With DFT (r2SCAN), we obtain for the (100) surface of ZrNbGa (P4/nmm) (3.8 Å film) a mean distance to the nearest neighbour of 2.689 Å, a distance between the film's outermost nuclei of 2.152 Å and a shortest distance between two atoms of 2.653 Å. With DFT (r2SCAN), we obtain for AgAl2AuO4(11-20) (P-6m2, No. 187) (5.8 Å film) a mean distance to the nearest neighbour of 1.865 Å, a distance between the film's outermost nuclei of 4.610 Å and a shortest distance between two atoms of 1.759 Å. Calculations on the (100) surface of Sr3AsSb (Pmmn) (7.1 Å film) with hybrid DFT (HSE06) yield a mean distance to the nearest neighbour of 3.134 Å, a distance between the film's outermost nuclei of 6.411 Å and a shortest distance between two atoms of 3.037 Å. Calculations on Co2Ge2La2N(010) (C2/m, No. 12) (5.9 Å film) with DFT (r2SCAN) yield a mean distance to the nearest neighbour of 2.134 Å, a distance between the film's outermost nuclei of 4.170 Å and a shortest distance between two atoms of 1.709 Å. With DFT (r2SCAN), we obtain for NiSn2(010) (Pnma, No. 62) (8.0 Å film) a mean distance to the nearest neighbour of 2.538 Å, a distance between the film's outermost nuclei of 6.538 Å and a shortest distance between two atoms of 2.501 Å. Calculations on IrLaZn(11-20) (P-6m2, No. 187) (8.6 Å film) with DFT (r2SCAN) yield a mean distance to the nearest neighbour of 2.632 Å, a distance between the film's outermost nuclei of 7.107 Å and a shortest distance between two atoms of 2.467 Å. With hybrid DFT (HSE06), we obtain for BeCd4SSe4(11-20) (R3m, No. 160) (4.1 Å film) a mean distance to the nearest neighbour of 2.415 Å, a distance between the film's outermost nuclei of 2.740 Å and a shortest distance between two atoms of 2.141 Å. Calculations on the (11-20) surface of InAl3As2Sb2 (R3m) (6.4 Å film) with hybrid DFT (HSE06) yield a mean distance to the nearest neighbour of 2.549 Å, a distance between the film's outermost nuclei of 4.905 Å and a shortest distance between two atoms of 2.427 Å. Calculations on In2NiPd(110) (Fm-3m, No. 225) (6.8 Å film) with DFT (r2SCAN) yield a mean distance to the nearest neighbour of 2.702 Å, a distance between the film's outermost nuclei of 4.825 Å and a shortest distance between two atoms of 2.599 Å. With DFT (r2SCAN), we obtain for AuPdTi(110) (I4mm, No. 107) (9.4 Å film) a mean distance to the nearest neighbour of 2.639 Å, a distance between the film's outermost nuclei of 7.172 Å and a shortest distance between two atoms of 2.555 Å. Calculations on the (010) surface of Sc2Zr2O7 (C2/m) (8.9 Å film) with hybrid DFT (HSE06) yield a mean distance to the nearest neighbour of 1.974 Å, a distance between the film's outermost nuclei of 8.003 Å and a shortest distance between two atoms of 1.933 Å. With DFT (r2SCAN), we obtain for Mo2Ta3W2(100) (P-1, No. 2) (8.1 Å film) a mean distance to the nearest neighbour of 2.633 Å, a distance between the film's outermost nuclei of 7.309 Å and a shortest distance between two atoms of 2.531 Å.